{"formula": "the aqueous reaction HF + SiH2(OH)(SiH3) → SiH2F(SiH3) + H2O", "case": "undissociated molecules at 1 mol/L in pure water, no explicit solvent", "xc": "r²SCAN-D4/SMD//B3LYP-D4", "remark": "checked against only a few measurements; the continuum hydrates HF too weakly", "Gibbs free energy of reaction at 25 °C [kJ/mol]": -33.4}
{"formula": "Ga-substituted 3C-SiC (F-43m, 0.926% of the Si sublattice, dopant concentration 4.5×10²⁰ cm⁻³)", "case": "periodically repeated neutral dopants, lattice constants fixed at the undoped r2SCAN values, no SOC", "xc": "DFT-r2SCAN", "remark": "not checked against measurements", "free-hole density normalized to the dopant density (p/N_dop)": 1}